{"compound": "ordered Ba₀.₅Sr₀.₅Zr₀.₅Ti₀.₅O₃", "space_group": "Pmm2", "system": "[001] axis strained uniaxially by +1.5%", "method": "GGA-PBE", "remark": "doubtful", "hole mass (harmonic mean over directions) [m_e]": 1.354}
{"compound": "AlPN₂", "system": "sheet, -0.8% equibiaxial in-plane strain", "method": "GGA-PBE", "remark": "doubtful", "hole mass (harmonic mean over directions) [m_e]": 1.625}
{"compound": "Zn₆Te₅Se", "space_group": "P31m", "method": "GGA-PBEsol", "hole mass (harmonic mean over directions) [m_e]": 0.223}
{"compound": "Sc2InGaO6", "space_group": "P-3m1", "method": "GGA-PBE", "hole mass (harmonic mean over directions) [m_e]": 0.687}
{"compound": "TaSbO5", "space_group": "I4mm", "system": "at 4 GPa", "method": "r²SCAN", "remark": "doubtful", "hole mass (harmonic mean over directions) [m_e]": 1.440}
{"compound": "ordered Sc₀.₅Al₀.₅N", "space_group": "C2/m", "system": "[010]–[100] shear strain: +3%", "method": "GGA-PBEsol", "hole mass (harmonic mean over directions) [m_e]": 0.414, "energy relative to the unstrained cell [meV/atom]": 3.788, "shear stress [GPa]": 4.111}
{"compound": "ZrHf₂N₄", "space_group": "R3m", "method": "GGA-PBEsol", "hole mass (harmonic mean over directions) [m_e]": 0.619, "shear modulus (Hill average) [GPa]": 90.85, "Young's modulus (Hill average) [GPa]": 240.1, "elastic constant C11 [GPa]": 356.1, "elastic constant C12 [GPa]": 163.6}
{"compound": "hexagonal gallium phosphide", "system": "[1-100] axis strained uniaxially by +1.5%", "method": "GGA-PBEsol", "hole mass (harmonic mean over directions) [m_e]": 0.258, "energy relative to the unstrained cell [meV/atom]": 1.837, "uniaxial stress, positive in tension [GPa]": 2.086, "lab value": "unstrained GaP (F-43m): hole mass = 0.6 m_e (weighted average)"}
{"compound": "GaPSe4", "space_group": "I-4", "system": "-3.6% biaxial strain in the (001) plane", "method": "RPBE", "hole mass (harmonic mean over directions) [m_e]": 0.836, "energy relative to the unstrained cell [meV/atom]": 4.429, "mean in-plane stress, positive in tension [GPa]": -0.603}
{"compound": "ordered In₀.₅GaAl₀.₅O₃", "space_group": "R3", "system": "(0001) plane strained biaxially by -1.5%", "method": "GGA-PBEsol", "remark": "doubtful", "hole mass (harmonic mean over directions) [m_e]": 2.333}
{"compound": "delafossite AgTaN₂", "system": "biaxially strained by +1% in the (11-20) plane, cell otherwise fixed", "method": "GGA-PBE", "hole mass (harmonic mean over directions) [m_e]": 0.339, "energy relative to the unstrained cell [meV/atom]": 3.545, "mean in-plane stress, positive in tension [GPa]": 4.253}
{"compound": "cubic calcium hafnate", "system": "external pressure of 1.5 GPa", "method": "RPBE", "remark": "doubtful", "hole mass (harmonic mean over directions) [m_e]": 1.280}
{"compound": "cinnabar (mercury sulfide)", "space_group": "P3₂21", "system": "(0001) plane strained biaxially by -3%", "method": "r²SCAN", "hole mass (harmonic mean over directions) [m_e]": 1.398}
{"compound": "hafnium germanate", "space_group": "Pmmn", "method": "GGA-PBE", "remark": "doubtful", "hole mass (harmonic mean over directions) [m_e]": 3.453}
{"compound": "2H-WTe2", "space_group": "P63/mmc", "system": "+1.5% biaxial strain in the (0001) plane", "method": "rev-vdW-DF2", "hole mass (harmonic mean over directions) [m_e]": 1.157, "energy relative to the unstrained cell [meV/atom]": 5.152, "mean in-plane stress, positive in tension [GPa]": 2.169}
{"compound": "Sr₃Zr₂TiO₉", "space_group": "Cmmm", "system": "[010]–[100] shear strain: +2.25%", "method": "r²SCAN+SOC", "hole mass (harmonic mean over directions) [m_e]": 1.433}
{"compound": "yttrium chloride", "space_group": "P6₃/m", "system": "[0001] axis strained uniaxially by -0.8%", "method": "GGA-PBEsol", "remark": "doubtful", "hole mass (harmonic mean over directions) [m_e]": 1.141}
{"compound": "rhombohedral BaTiO3", "space_group": "R3m", "system": "-1.5% biaxial strain in the (0001) plane", "method": "WC", "remark": "doubtful: the result may have an error that comes from the set-up or the analysis", "hole mass (harmonic mean over directions) [m_e]": 1.122}
{"compound": "PbGe₃Se₄", "space_group": "Pm", "method": "GLLB-SC", "hole mass (harmonic mean over directions) [m_e]": 0.504}
{"compound": "PbTi₂SnO₆", "space_group": "P4mm", "method": "GLLB-SC", "hole mass (harmonic mean over directions) [m_e]": 0.611}
{"compound": "In2Al3NP4", "space_group": "Cm", "system": "+2% biaxial strain in the (010) plane, other dimensions held", "method": "GGA-PBEsol", "hole mass (harmonic mean over directions) [m_e]": 0.415, "energy relative to the unstrained cell [meV/atom]": 10.05, "mean in-plane stress, positive in tension [GPa]": 3.976}
{"compound": "SnPbHf₂O₆", "space_group": "Amm2", "method": "r²SCAN", "hole mass (harmonic mean over directions) [m_e]": 0.602}
{"compound": "yttrium orthoaluminate", "space_group": "R32", "system": "[1-100] axis strained uniaxially by +2.4%", "method": "WC", "remark": "doubtful", "hole mass (harmonic mean over directions) [m_e]": 1.683}
{"compound": "jadeite (NaAlSi2O6)", "space_group": "C2/c", "system": "+1.5% biaxial strain in the (001) plane, other dimensions held", "method": "mBJ", "hole mass (harmonic mean over directions) [m_e]": 3.485}